Computed values

Compound  Space group  Functional  Remark  ΔE_mix vs. Pm-3m Pd3Cd and Pm-3m Pd3Al [meV atom⁻¹]
Pd6AlCd  No. 123  LAK  doubtful: it includes the strain energy of another functional's geometry  1.517